Relaxed structures from a DFT study of In on Hf's site near the interface of amorphous HfO2 on amorphous In2O3

They can include metastable forms and reference structures, such as a clean host or a free molecule. Learned potentials proposed many of the starting structures, and made any amorphous part.

A periodic cell (Hf39In53O158, charge +1), relaxed in r2SCAN:
250
Lattice="11 0 0 0 11 0 0 0 26.2338" pbc="T T T"
Hf 7.757 8.056 0.232
Hf 5.591 5.428 0.281
O 9.554 7.133 0.318
O 5.825 9.428 0.269
O 10.927 4.521 0.404
In 1.792 5.608 0.521
O 3.891 6.383 0.502
O 1.022 0.802 0.594
In 9.798 0.194 0.671
O 7.679 0.88 0.721
O 2.684 3.621 1.001
O 2.753 9.633 1.131
In 4.277 8.24 1.336
In 5.697 0.318 1.387
In 0.707 2.865 1.407
O 3.752 1.237 1.601
O 6.491 7.111 1.574
O 8.646 9.368 1.636
O 9.844 1.961 1.932
In 10.755 8.298 1.869
In 7.867 2.863 2.027
O 1.52 7.17 2.022
O 5.568 4.574 2.077
In 2.083 0.134 2.453
O 6.064 1.986 2.653
In 4.171 3.054 2.673
O 0.932 4.695 2.876
O 0.192 10.128 3.042
O 8.155 4.69 3.157
O 5.582 10.179 3.248
O 1.296 1.927 3.311
In 7.48 9.27 3.304
In 6.293 6.03 3.429
O 4.298 7.454 3.357
In 10.1 5.354 3.561
In 2.362 6.418 3.728
O 10.014 7.455 3.695
In 10.226 1.49 3.981
O 8.194 2.02 4.105
O 3.472 4.525 4.12
O 7.114 7.64 4.419
O 2.646 10.582 4.52
In 6.291 0.974 4.607
In 1.563 3.592 4.618
O 4.295 2.032 4.652
In 4.222 9.068 4.791
O 10.385 3.475 4.886
O 7.878 10.469 4.941
In 0.754 9.585 5.012
O 2.228 8.052 5.176
In 8.102 3.756 5.305
O 6.296 5.112 5.39
O 1.275 5.605 5.498
In 8.884 7.583 5.557
O 10.695 0.484 5.718
O 9.167 5.563 5.658
In 4.734 3.747 5.812
In 3.175 0.899 6.149
O 5.061 10.724 6.14
O 6.642 2.484 6.227
O 1.814 2.604 6.438
O 10.322 8.894 6.447
O 4.561 7.968 6.616
In 8.963 10.569 6.676
In 10.752 4.873 6.827
In 2.586 6.765 6.893
O 7.548 7.953 7.126
O 4.095 5.246 7.191
In 5.943 6.398 7.175
O 4.18 2.383 7.481
In 0.305 1.656 7.568
O 9.79 3.184 7.676
O 1.86 10.973 7.654
In 5.649 9.445 7.843
In 6.013 1.506 7.96
O 1.47 5.065 8.098
O 7.374 10.853 8.078
O 10.082 0.164 8.41
O 1.548 7.761 8.386
In 2.92 3.69 8.514
O 9.796 6.037 8.463
In 0.416 9.46 8.549
O 7.17 5.226 8.607
O 4.677 0.022 9.036
In 8.171 7.3 9.036
O 5.916 7.775 9.071
O 1.493 2.233 9.395
In 9.01 4.053 9.428
In 0.601 6.258 9.538
O 9.62 8.849 9.602
In 2.681 0.445 9.657
O 6.469 2.376 9.771
In 8.595 10.938 9.986
O 3.999 4.397 10.089
In 6.031 4.433 10.195
O 1.377 10.023 10.427
O 9.392 1.963 10.632
O 10.701 4.631 10.571
O 6.657 10.095 10.861
In 5.506 0.876 10.981
O 7.926 7.433 11.136
In 5.672 8.091 11.133
In 0.402 2.757 11.19
O 3.58 7.498 11.208
O 7.908 4.362 11.284
O 3.534 1.223 11.444
O 0.601 7.134 11.4
O 5.77 5.969 11.662
In 9.767 8.306 11.698
In 3.699 5.492 11.916
In 2.027 8.664 11.869
O 9.054 10.314 11.98
O 1.941 4.287 12.086
In 8.313 2.648 12.427
O 6.771 1.246 12.551
In 0.172 5.442 12.741
In 7.67 5.997 12.674
O 0.942 1.511 12.867
O 10.26 3.605 13.031
O 4.619 3.775 13.032
In 2.978 2.516 13.094
O 5.851 8.725 13.173
O 0.206 9.064 13.205
In 7.223 10.303 13.196
O 9.535 6.833 13.301
In 10.428 10.987 13.351
O 3.164 9.202 13.527
O 9.171 1.516 14.053
O 3.995 6.232 14.072
O 7.257 3.571 14.186
O 6.74 6.172 14.511
O 0.818 6.47 14.517
O 3.551 1.229 14.725
Hf 0.05 2.6 14.726
O 1.578 3.786 14.673
Hf 5.478 4.462 14.705
Hf 4.559 8.198 14.689
O 8.768 9.343 14.652
In 2.24 10.573 14.74
Hf 10.446 8.011 15.011
O 6.791 0.34 15.182
O 0.413 0.505 15.201
Hf 2.441 5.652 15.393
Hf 7.856 2.222 15.616
O 1.156 8.905 15.622
O 9.63 3.601 15.715
O 3.721 4.056 15.74
O 6.211 8.521 15.847
O 3.805 9.844 16.071
O 9.249 6.548 16.211
Hf 4.891 0.68 16.261
O 5.869 2.619 16.275
O 3.347 7.271 16.289
Hf 7.178 6.89 16.423
Hf 7.99 10.059 16.478
O 8.989 0.843 16.636
O 5.78 5.426 16.636
O 0.794 2.28 16.87
O 10.049 9.467 16.91
Hf 2.603 3.174 17.206
Hf 10.9 0.51 17.311
Hf 9.341 4.755 17.295
O 1.753 5.124 17.253
Hf 2.255 8.633 17.282
O 8.006 3.227 17.512
O 6.171 10.707 17.572
O 3.569 1.302 17.671
O 7.88 8.377 17.75
Hf 6.212 4.042 17.974
O 0.663 7.486 18.031
O 1.5 10.486 17.978
O 7.65 5.639 18.235
O 4.255 3.786 18.259
O 10.543 4.533 18.812
Hf 9.922 8.565 18.802
O 8.512 10.395 18.819
O 3.169 8.793 19.104
O 10.514 1.386 19.18
Hf 1.179 5.815 19.203
Hf 6.594 9.614 19.177
O 1.956 3.568 19.335
O 5.877 7.749 19.334
In 3.062 10.982 19.416
O 3.144 5.945 19.737
O 9.035 7.177 19.909
O 6.048 4.446 20.038
Hf 0.153 3.021 20.247
Hf 3.862 3.872 20.203
O 5.005 10.446 20.158
Hf 7.153 6.316 20.26
O 10.506 9.787 20.268
O 4.819 2.028 20.414
Hf 9.1 0.484 20.462
O 0.52 7.336 20.547
Hf 4.033 7.563 20.461
O 7.347 1.69 20.67
O 3.386 1.817 20.735
O 7.351 10.126 21.081
O 0.359 4.862 21.188
O 8.503 5.011 21.219
O 1.935 10.669 21.275
O 9.591 2.426 21.413
O 5.481 6.651 21.501
Hf 5.882 0.63 21.695
Hf 0.92 8.982 21.719
Hf 9.94 6.444 21.817
Hf 7.54 3.37 21.91
O 1.131 2.383 21.957
O 3.294 4.533 22.015
O 2.845 7.978 22.018
O 7.85 7.441 22.05
O 9.428 0.025 22.411
O 10.067 8.413 22.627
O 5.742 2.5 22.757
O 4.308 10.963 22.77
Hf 2.488 0.969 22.865
Hf 8.143 9.433 22.9
Hf 1.421 4.366 23.057
O 6.526 4.785 23.064
O 0.779 6.416 23.135
Hf 10.283 1.689 23.364
Hf 6.415 6.785 23.39
O 6.939 0.18 23.583
O 8.387 2.865 23.64
Hf 4.601 4.16 23.565
O 6.157 8.801 23.581
O 3.006 2.732 23.83
O 1.199 8.97 23.801
O 0.846 0.529 23.912
O 9.383 6.147 23.904
O 10.908 3.53 24.041
O 4.562 6.262 23.975
Hf 2.658 7.203 24.008
O 2.467 5.148 24.581
Hf 5.025 10.226 24.563
Hf 10.511 7.771 24.686
O 8.613 8.88 24.793
O 3.145 0.335 24.907
O 3.555 8.818 24.935
O 9.348 1.065 25.054
Hf 7.393 1.726 25.074
In 9.399 4.542 25.236
O 6.933 6.494 25.374
O 4.998 3.794 25.513
O 5.467 1.058 25.569
O 1.302 7.329 25.603
Hf 1.768 10.013 25.558
In 3.52 2.181 25.882
O 7.781 3.58 26.208
O 10.868 9.46 26.229

A periodic cell (Hf39In53O158, charge -1), relaxed in r2SCAN:
250
Lattice="11 0 0 0 11 0 0 0 26.2338" pbc="T T T"
O 7.732 3.682 0.045
O 10.849 9.475 0
Hf 7.685 8.081 0.22
O 9.516 7.132 0.281
O 5.756 9.356 0.344
Hf 5.751 5.325 0.373
In 1.86 5.633 0.443
O 10.976 4.563 0.462
O 4.013 6.28 0.495
O 1.014 0.829 0.58
In 9.791 0.205 0.65
O 7.684 0.873 0.765
O 2.71 3.631 1.019
O 2.706 9.671 1.05
In 4.09 8.174 1.287
In 5.694 0.255 1.435
In 0.741 2.886 1.432
O 3.756 1.218 1.63
O 6.7 6.939 1.621
O 8.641 9.342 1.642
In 10.766 8.255 1.841
O 9.873 1.964 1.918
O 1.63 7.201 1.978
In 7.881 2.811 2.09
O 5.606 4.492 2.179
In 2.078 0.118 2.43
O 6.076 1.925 2.688
In 4.171 3.007 2.733
O 1.014 4.74 2.942
O 0.211 10.101 3.054
O 8.229 4.614 3.198
O 1.352 1.925 3.308
O 4.297 7.453 3.31
In 7.529 9.165 3.338
O 5.653 10.137 3.308
In 6.461 5.914 3.484
In 10.148 5.301 3.631
In 2.38 6.377 3.745
O 10.069 7.419 3.704
In 10.282 1.405 3.943
O 8.244 1.919 4.125
O 3.498 4.486 4.195
O 7.181 7.558 4.494
O 2.697 10.52 4.489
In 6.345 0.897 4.61
O 4.33 1.982 4.683
In 1.567 3.579 4.69
O 10.421 3.389 4.794
In 4.272 9.005 4.79
In 0.822 9.537 5.021
O 7.941 10.369 4.967
O 2.279 7.985 5.223
O 6.395 5.016 5.447
In 8.275 3.596 5.453
O 1.273 5.561 5.593
In 8.974 7.514 5.635
O 10.755 0.43 5.7
O 9.246 5.488 5.699
In 4.793 3.697 5.842
In 3.211 0.831 6.138
O 6.685 2.401 6.217
O 5.124 10.681 6.163
O 1.848 2.525 6.458
O 10.412 8.847 6.469
O 4.651 7.903 6.603
In 9.041 10.517 6.678
In 10.764 4.919 7.042
In 2.628 6.695 6.976
In 6.035 6.331 7.169
O 7.625 7.885 7.193
O 4.185 5.185 7.262
O 4.22 2.309 7.491
O 9.664 3.081 7.458
In 0.346 1.576 7.558
O 1.911 10.861 7.61
In 5.77 9.329 7.837
In 6.034 1.362 7.879
O 7.447 10.77 8.062
O 1.58 4.989 8.162
O 10.166 0.073 8.413
O 10.103 6.428 8.354
In 2.982 3.584 8.568
O 7.299 5.149 8.606
O 1.716 7.659 8.568
In 0.413 9.247 8.591
O 4.754 10.927 8.999
In 8.296 7.16 9.105
O 5.969 7.648 9.088
O 1.535 2.126 9.393
In 8.732 3.493 9.36
In 2.713 0.31 9.586
O 6.658 2.387 9.601
In 0.725 6.034 9.747
O 9.604 8.845 9.718
O 10.494 4.324 10.023
In 8.673 10.803 10.012
O 4.072 4.159 10.202
In 6.065 4.482 10.199
O 1.401 9.95 10.431
O 9.351 1.8 10.655
O 6.75 10.048 10.812
In 5.646 0.831 10.854
In 0.383 2.842 11.146
In 5.731 8.012 11.13
O 7.922 7.305 11.202
O 3.621 7.428 11.172
O 3.661 1.072 11.319
O 7.867 4.293 11.303
O 0.487 7.152 11.48
O 1.683 4.728 11.584
O 5.751 5.899 11.748
In 9.708 8.26 11.84
In 2.046 8.567 11.838
In 3.663 5.423 11.941
O 9.066 10.277 12.089
O 6.767 1.272 12.517
In 8.34 2.647 12.455
O 1.03 1.642 12.829
In 7.641 5.872 12.837
O 10.265 3.674 12.909
In 3.092 2.209 12.978
In 0.228 5.511 13.006
O 4.48 3.684 13.107
O 5.876 8.78 13.104
In 7.216 10.343 13.247
O 9.493 6.8 13.399
O 0.28 9.044 13.415
O 3.163 8.946 13.543
In 10.33 10.898 13.579
O 9.292 1.647 14.083
O 3.864 6.096 14.059
O 7.305 3.772 14.179
O 1.522 4.063 14.369
O 3.623 0.987 14.549
O 6.38 6.314 14.541
Hf 4.708 8.026 14.621
Hf 0.167 2.682 14.7
O 8.887 9.484 14.726
In 2.248 10.349 14.709
Hf 5.386 4.428 14.778
O 0.752 6.529 14.794
O 6.917 0.441 15.143
O 0.54 0.5 15.182
Hf 10.462 8.059 15.25
Hf 2.432 5.664 15.539
Hf 7.993 2.36 15.652
O 9.779 3.74 15.72
O 3.63 3.972 15.843
O 6.321 8.597 15.779
O 3.968 9.808 15.949
O 8.961 6.594 16
O 1.25 8.844 15.954
Hf 4.952 0.7 16.128
O 5.942 2.674 16.19
O 3.53 7.252 16.286
O 9.093 0.91 16.625
Hf 7.07 6.936 16.555
Hf 7.993 10.147 16.566
O 5.743 5.344 16.717
O 0.938 2.289 16.767
O 10.081 9.534 17.038
Hf 0.014 0.497 17.322
Hf 9.468 4.997 17.321
Hf 2.687 3.119 17.435
O 1.798 5.061 17.365
Hf 2.713 8.815 17.357
O 6.133 10.683 17.424
O 3.582 1.238 17.482
O 8.102 3.312 17.487
O 7.904 8.41 17.76
O 10.648 6.76 17.932
Hf 6.31 4.013 18.035
O 1.613 10.513 18.101
O 7.699 5.664 18.291
O 4.455 3.395 18.499
O 10.6 4.327 18.792
O 2.131 7.592 18.8
Hf 9.813 8.436 18.843
O 8.213 10.535 18.822
O 3.994 9.257 19.024
O 10.479 1.347 19.145
O 5.833 7.613 19.127
Hf 1.134 5.848 19.209
Hf 6.294 9.671 19.156
O 2.053 3.218 19.447
In 3.091 0.245 19.485
O 5.193 0.229 19.826
O 3.205 5.603 19.782
O 6.098 4.448 20.114
O 8.743 7.374 20.077
Hf 0.144 2.986 20.214
Hf 3.836 7.47 20.174
O 10.37 9.836 20.225
Hf 7.002 6.395 20.31
Hf 8.978 0.519 20.397
Hf 3.986 3.701 20.441
O 0.219 7.399 20.459
O 7.273 1.763 20.729
O 3.575 1.735 21.001
O 0.337 4.881 21.14
O 7.053 10.076 21.116
O 8.469 5.072 21.216
O 1.837 10.715 21.241
O 9.548 2.453 21.371
O 5.319 6.845 21.441
Hf 5.643 0.844 21.631
Hf 0.776 9.052 21.624
Hf 9.805 6.513 21.821
O 2.663 7.982 21.767
Hf 7.452 3.487 21.858
O 1.024 2.433 22.064
O 3.103 4.544 22.054
O 5.381 2.858 22.205
O 7.728 7.437 22.187
O 9.268 0.077 22.381
O 9.942 8.483 22.617
O 4.251 10.863 22.74
Hf 2.455 1.021 22.815
Hf 7.998 9.496 22.881
Hf 1.263 4.401 23.024
O 6.396 4.864 23.1
O 0.682 6.472 23.056
Hf 10.207 1.728 23.312
Hf 6.224 6.86 23.39
O 6.777 0.329 23.598
O 8.171 2.827 23.592
Hf 4.406 4.304 23.605
O 6.124 8.863 23.708
O 1.116 9.018 23.716
O 4.351 6.375 23.837
Hf 2.509 7.285 23.85
O 0.777 0.557 23.882
O 2.988 2.743 23.888
O 9.359 6.198 23.949
O 10.724 3.59 24.053
O 2.381 5.186 24.541
Hf 4.962 10.283 24.562
Hf 10.422 7.848 24.658
O 8.569 8.973 24.812
O 3.112 0.383 24.875
O 3.458 8.853 24.857
O 9.311 1.115 25.057
Hf 7.376 1.734 25.114
O 6.821 6.554 25.349
In 9.393 4.679 25.364
O 5.014 3.807 25.486
O 1.25 7.357 25.538
Hf 1.71 10.065 25.471
O 5.442 1.061 25.65
In 3.524 2.189 25.907

A periodic cell (Hf39In53O158, charge +1), relaxed in HSE06:
250
Lattice="11 0 0 0 11 0 0 0 26.2338" pbc="T T T"
O 10.876 9.449 0.053
Hf 5.497 5.493 0.317
O 9.505 7.112 0.323
Hf 7.707 8.079 0.262
O 5.795 9.438 0.304
O 10.974 4.498 0.426
O 3.805 6.451 0.521
O 1.034 0.81 0.602
In 9.815 0.185 0.672
In 1.739 5.66 0.72
O 7.729 0.811 0.767
O 2.704 3.654 0.998
O 2.755 9.698 1.128
In 5.721 0.331 1.41
In 0.757 2.844 1.396
In 4.236 8.285 1.405
O 3.786 1.279 1.613
O 6.435 7.132 1.624
O 8.641 9.293 1.712
O 9.893 1.937 1.922
In 10.714 8.328 1.947
In 7.942 2.846 2.05
O 5.554 4.608 2.091
O 1.506 7.277 2.119
In 2.114 0.154 2.471
O 6.117 2.018 2.635
In 4.199 3.075 2.7
O 1.018 4.787 2.885
O 8.281 4.729 2.957
O 0.203 10.174 3.094
O 1.359 1.965 3.289
O 5.63 10.216 3.266
In 6.556 5.911 3.415
O 4.196 7.585 3.395
In 7.462 9.226 3.374
In 10.148 5.323 3.599
In 2.353 6.486 3.827
O 10.075 7.424 3.77
In 10.287 1.469 3.947
O 8.255 2.053 4.126
O 3.496 4.528 4.164
O 7.213 7.558 4.448
O 2.665 10.592 4.521
In 6.342 0.989 4.575
In 1.59 3.628 4.639
O 4.362 2.038 4.652
O 10.455 3.451 4.777
In 4.21 9.088 4.861
O 7.892 10.48 4.95
In 0.788 9.612 5.052
O 2.229 8.079 5.321
O 6.414 5.027 5.396
In 8.3 3.596 5.556
O 1.31 5.6 5.576
In 8.975 7.515 5.636
O 10.706 0.494 5.704
O 9.227 5.487 5.66
In 4.792 3.754 5.806
In 3.209 0.911 6.124
O 6.686 2.415 6.231
O 5.084 10.718 6.16
O 1.829 2.573 6.42
O 10.352 8.918 6.46
O 4.633 7.945 6.632
In 8.996 10.565 6.662
In 10.781 4.96 6.976
In 2.629 6.761 7.004
In 6.024 6.364 7.122
O 4.179 5.238 7.218
O 7.589 7.885 7.152
In 0.338 1.615 7.528
O 4.21 2.374 7.462
O 9.662 3.145 7.451
O 1.889 10.931 7.602
In 6.002 1.392 7.87
In 5.736 9.358 7.853
O 7.416 10.789 8.064
O 1.557 5.048 8.153
O 10.052 6.45 8.27
O 10.134 0.131 8.389
In 2.966 3.644 8.527
O 7.28 5.167 8.594
O 1.664 7.726 8.555
In 0.395 9.333 8.574
O 4.733 10.96 8.983
In 8.266 7.201 9.057
O 5.973 7.69 9.094
O 1.517 2.196 9.361
In 8.726 3.539 9.351
In 2.69 0.37 9.555
O 6.637 2.393 9.597
In 0.645 6.128 9.671
O 9.591 8.88 9.674
O 10.441 4.43 10.049
In 8.649 10.827 9.977
O 4.052 4.232 10.151
In 6.043 4.491 10.157
O 1.392 10.018 10.427
O 9.352 1.838 10.63
In 5.645 0.802 10.826
O 6.727 10.015 10.822
In 0.394 2.948 11.089
In 5.702 8.026 11.143
O 3.672 1.136 11.244
O 7.947 7.336 11.154
O 3.596 7.473 11.228
O 7.826 4.275 11.3
O 0.48 7.189 11.429
O 1.679 4.742 11.603
O 5.744 5.919 11.704
In 9.709 8.307 11.785
In 2.014 8.622 11.831
In 3.652 5.463 11.892
O 9.067 10.323 12.047
In 8.292 2.607 12.418
O 6.759 1.2 12.484
O 1.04 1.687 12.745
In 7.688 5.904 12.691
In 3.162 2.175 12.932
O 10.234 3.696 12.882
In 0.212 5.546 12.942
O 4.37 3.78 13.102
In 10.556 0.102 13.229
O 5.836 8.738 13.161
In 7.229 10.284 13.205
O 0.199 9.142 13.271
O 9.51 6.832 13.371
O 3.099 9.096 13.534
O 9.271 1.58 14.01
O 7.156 3.499 14.145
O 4 6.198 14.135
O 3.805 0.944 14.43
O 1.433 4.124 14.403
O 6.75 6.063 14.531
Hf 0.085 2.736 14.634
O 0.837 6.671 14.615
Hf 5.395 4.427 14.742
Hf 4.542 8.174 14.685
O 8.725 9.306 14.69
In 2.299 10.524 14.765
O 0.543 0.64 15.105
Hf 10.448 8.137 15.082
O 6.869 0.359 15.154
Hf 2.414 5.715 15.444
Hf 7.894 2.246 15.589
O 9.603 3.666 15.631
O 1.163 9.037 15.743
O 3.592 4.067 15.849
O 6.192 8.456 15.833
O 3.854 9.807 16.07
Hf 4.983 0.604 16.188
O 5.865 2.613 16.249
O 9.257 6.557 16.255
O 3.319 7.316 16.326
Hf 7.172 6.861 16.413
Hf 8.048 10.077 16.498
O 9.07 0.867 16.598
O 5.725 5.389 16.651
O 0.77 2.46 16.784
O 10.065 9.493 16.928
O 3.191 1.391 16.972
Hf 10.994 0.605 17.246
Hf 9.36 4.762 17.281
O 1.674 5.21 17.307
Hf 2.528 3.355 17.429
Hf 2.283 8.685 17.369
O 8.009 3.235 17.467
O 6.283 10.66 17.511
O 7.875 8.363 17.752
O 4.031 0.874 18.019
Hf 6.196 3.987 17.953
O 0.672 7.567 18.125
O 1.516 10.553 18.068
O 7.634 5.612 18.21
O 4.319 3.453 18.455
O 10.56 4.519 18.805
Hf 9.906 8.601 18.832
O 8.519 10.383 18.816
O 10.518 1.394 19.133
O 3.157 8.776 19.224
Hf 6.607 9.599 19.166
Hf 1.144 5.885 19.312
O 5.849 7.748 19.395
O 2.004 3.463 19.468
O 3.093 5.973 19.692
In 2.99 10.884 19.651
O 9.029 7.162 19.902
O 6.12 4.367 20.027
O 5.049 10.483 20.109
Hf 0.126 3.024 20.232
Hf 7.146 6.315 20.217
O 10.459 9.794 20.327
Hf 9.051 0.494 20.461
Hf 4.039 3.506 20.459
Hf 4.009 7.464 20.532
O 7.243 1.674 20.623
O 0.465 7.359 20.631
O 3.632 1.587 20.855
O 7.333 10.14 21.068
O 0.302 4.888 21.176
O 9.534 2.426 21.341
O 8.439 5.047 21.28
O 1.838 10.656 21.393
O 5.501 6.529 21.525
Hf 5.708 0.661 21.621
Hf 7.436 3.398 21.827
Hf 0.846 8.977 21.81
O 3.175 4.534 21.928
Hf 9.868 6.481 21.869
O 1.051 2.418 22.007
O 7.816 7.493 22.024
O 5.383 2.771 22.103
O 2.787 7.936 22.069
O 9.373 0.058 22.418
O 10.004 8.444 22.691
O 4.26 10.89 22.795
Hf 2.492 1.023 22.874
Hf 8.066 9.478 22.915
Hf 1.323 4.402 23.031
O 6.472 4.701 23.199
O 0.645 6.413 23.189
Hf 10.238 1.717 23.334
Hf 6.502 6.722 23.409
O 6.795 0.232 23.511
O 8.206 2.671 23.507
Hf 4.439 4.337 23.578
O 6.17 8.763 23.649
O 3.005 2.772 23.846
O 0.837 0.573 23.921
O 9.218 6.204 23.937
O 1.145 8.958 23.89
O 10.744 3.611 23.998
O 4.579 6.372 23.991
Hf 2.619 7.245 24.076
O 2.536 5.171 24.434
Hf 5.029 10.23 24.576
Hf 10.461 7.797 24.746
O 8.575 8.939 24.842
O 3.165 0.407 24.919
O 3.501 8.875 24.959
O 9.377 1.062 25.059
Hf 7.452 1.716 25.135
In 9.412 4.668 25.339
O 6.887 6.496 25.439
O 4.984 3.855 25.49
O 5.512 1.076 25.589
O 1.229 7.203 25.628
Hf 1.758 10.116 25.57
In 3.584 2.231 25.893
O 7.886 3.502 26.186

A periodic cell (Hf39In53O158, charge +1), relaxed in HSE06:
250
Lattice="11 0 0 0 11 0 0 0 26.2338" pbc="T T T"
O 10.852 9.475 0.023
Hf 7.716 8.103 0.221
Hf 5.567 5.474 0.297
O 9.506 7.145 0.297
O 5.778 9.465 0.313
O 10.978 4.519 0.369
In 1.787 5.641 0.518
O 3.869 6.432 0.474
O 0.981 0.822 0.633
In 9.801 0.221 0.687
O 7.698 0.883 0.78
O 2.679 3.663 0.995
O 2.721 9.668 1.139
In 4.229 8.275 1.344
In 5.683 0.356 1.414
In 0.713 2.889 1.434
O 3.743 1.285 1.616
O 6.473 7.112 1.564
O 8.626 9.356 1.657
In 10.738 8.297 1.878
O 9.853 1.983 1.968
In 7.886 2.858 2.049
O 1.502 7.158 2.031
O 5.542 4.611 2.087
In 2.07 0.154 2.469
O 6.068 2.026 2.661
In 4.174 3.081 2.693
O 0.903 4.682 2.892
O 0.214 10.097 3.054
O 8.162 4.695 3.154
O 1.29 1.939 3.327
In 7.474 9.318 3.328
O 5.595 10.233 3.274
In 6.333 6.044 3.419
O 4.267 7.518 3.352
In 10.1 5.348 3.597
In 2.352 6.44 3.742
O 10.022 7.429 3.694
In 10.225 1.535 4.019
O 8.192 2.05 4.128
O 3.451 4.544 4.126
O 7.15 7.653 4.39
O 2.642 10.594 4.538
In 6.286 1.003 4.624
In 1.562 3.605 4.631
O 4.304 2.069 4.665
In 4.206 9.091 4.813
O 10.385 3.491 4.915
In 0.755 9.597 5.02
O 7.867 10.503 4.961
O 2.224 8.056 5.197
In 8.075 3.782 5.308
O 6.285 5.132 5.38
O 1.27 5.609 5.512
In 8.891 7.573 5.554
O 10.685 0.489 5.722
O 9.167 5.556 5.678
In 4.727 3.776 5.825
In 3.179 0.919 6.156
O 6.635 2.509 6.239
O 5.052 10.75 6.151
O 1.802 2.579 6.42
O 10.307 8.901 6.417
O 4.578 7.999 6.624
In 8.97 10.569 6.681
In 10.757 4.861 6.845
In 2.582 6.766 6.9
O 7.567 7.914 7.129
O 4.104 5.281 7.189
In 5.945 6.418 7.191
O 4.178 2.413 7.484
In 0.323 1.64 7.588
O 9.834 3.177 7.716
O 1.869 10.975 7.669
In 5.654 9.462 7.857
In 6.008 1.513 7.956
O 1.488 5.052 8.107
O 7.382 10.858 8.074
O 10.096 0.137 8.414
O 1.522 7.74 8.378
O 9.809 6.019 8.475
In 2.935 3.693 8.557
O 7.178 5.232 8.617
In 0.435 9.454 8.58
O 4.692 0.031 9.027
In 8.19 7.289 9.04
O 5.935 7.793 9.074
O 1.521 2.219 9.404
In 9.033 4.05 9.444
In 0.608 6.234 9.547
O 9.642 8.826 9.618
In 2.704 0.435 9.663
O 6.464 2.367 9.762
In 8.614 10.911 9.997
O 4.043 4.393 10.096
In 6.065 4.422 10.197
O 1.446 9.983 10.422
O 9.415 1.934 10.64
O 10.713 4.613 10.568
O 6.674 10.074 10.851
In 5.542 0.86 10.975
O 7.947 7.394 11.139
In 5.694 8.046 11.14
In 0.418 2.755 11.187
O 3.61 7.446 11.243
O 7.928 4.332 11.291
O 3.577 1.206 11.428
O 0.618 7.111 11.402
O 5.798 5.93 11.681
In 9.781 8.267 11.716
In 3.731 5.443 11.946
In 2.055 8.619 11.868
O 1.96 4.273 12.029
O 9.082 10.273 11.98
In 8.348 2.62 12.426
O 6.828 1.203 12.523
In 7.691 5.966 12.691
O 0.96 1.488 12.836
In 0.227 5.419 12.766
O 10.289 3.593 13.024
In 2.994 2.455 13.088
O 4.604 3.728 13.084
O 5.867 8.689 13.166
O 0.231 9.037 13.214
In 7.239 10.262 13.176
O 9.566 6.789 13.293
In 10.453 10.957 13.346
O 3.173 9.137 13.531
O 9.222 1.496 14.04
O 4.009 6.142 14.121
O 7.264 3.51 14.188
O 6.761 6.074 14.534
O 1.634 3.773 14.57
O 0.836 6.42 14.569
O 8.8 9.302 14.624
O 3.625 1.126 14.671
Hf 0.111 2.583 14.693
Hf 4.566 8.127 14.686
In 2.278 10.519 14.745
Hf 5.482 4.381 14.751
Hf 10.49 7.991 15.026
O 6.827 0.296 15.159
O 0.46 0.488 15.177
Hf 2.451 5.562 15.459
Hf 7.894 2.176 15.598
O 1.204 8.884 15.641
O 9.687 3.54 15.717
O 6.227 8.44 15.821
O 3.727 3.976 15.88
O 3.841 9.777 16.065
Hf 4.923 0.605 16.247
O 9.259 6.498 16.205
O 5.904 2.562 16.281
O 3.357 7.217 16.297
Hf 7.185 6.828 16.436
Hf 8.037 10.009 16.441
O 9.019 0.793 16.609
O 5.784 5.357 16.671
O 0.899 2.246 16.858
O 10.076 9.408 16.886
Hf 10.919 0.514 17.281
Hf 9.386 4.715 17.275
O 1.775 5.046 17.318
Hf 2.315 8.6 17.299
Hf 2.667 3.126 17.402
O 8.043 3.187 17.49
O 6.248 10.62 17.541
O 3.568 1.19 17.634
O 7.915 8.338 17.721
Hf 6.258 3.971 17.98
O 0.719 7.467 18.042
O 1.428 10.426 18.005
O 7.694 5.577 18.227
O 4.393 3.484 18.496
O 10.593 4.49 18.784
Hf 10.004 8.57 18.829
O 8.58 10.347 18.782
O 10.512 1.394 19.146
O 3.21 8.909 19.107
Hf 6.718 9.495 19.13
O 5.897 7.645 19.207
Hf 1.23 5.839 19.256
In 2.899 0.05 19.422
O 2.056 3.408 19.465
O 3.125 6.083 19.649
O 5.076 10.611 19.832
O 8.989 7.232 19.899
O 6.167 4.367 20.07
Hf 0.147 3.029 20.204
Hf 7.144 6.314 20.206
O 10.497 9.836 20.298
Hf 9.05 0.51 20.448
Hf 4.067 3.512 20.463
O 0.434 7.407 20.523
Hf 4.057 7.629 20.466
O 7.224 1.703 20.636
O 3.738 1.557 20.749
O 5.028 9.617 20.889
O 7.404 10.196 21.008
O 0.341 4.908 21.143
O 9.537 2.449 21.336
O 8.476 5.069 21.273
O 1.883 10.715 21.309
O 5.503 6.626 21.466
Hf 5.702 0.662 21.618
Hf 0.872 9.027 21.735
Hf 7.438 3.431 21.812
Hf 9.891 6.514 21.818
O 3.179 4.556 21.92
O 1.062 2.439 21.99
O 7.813 7.525 22.027
O 2.762 7.981 21.998
O 5.374 2.78 22.137
O 9.382 0.083 22.408
O 10.018 8.475 22.64
O 4.252 0.081 22.883
Hf 2.44 1.048 22.869
Hf 8.073 9.504 22.881
Hf 1.329 4.423 23.002
O 0.688 6.46 23.122
O 6.449 4.761 23.151
Hf 10.213 1.748 23.329
Hf 6.44 6.788 23.36
O 6.801 0.277 23.487
O 8.199 2.74 23.527
Hf 4.437 4.347 23.561
O 6.158 8.824 23.644
O 2.97 2.803 23.837
O 1.15 9.02 23.826
O 0.805 0.606 23.92
O 9.287 6.234 23.914
O 4.526 6.399 23.898
O 10.746 3.641 23.962
Hf 2.605 7.29 23.984
O 2.498 5.207 24.462
Hf 5.01 10.275 24.579
Hf 10.463 7.842 24.687
O 8.582 8.965 24.801
O 3.498 8.898 24.924
O 3.113 0.426 24.975
O 9.347 1.107 25.069
Hf 7.427 1.759 25.129
In 9.404 4.685 25.295
O 6.882 6.534 25.374
O 4.979 3.86 25.469
O 5.495 1.101 25.593
O 1.246 7.299 25.578
Hf 1.74 10.098 25.569
In 3.547 2.252 25.885
O 7.841 3.582 26.202
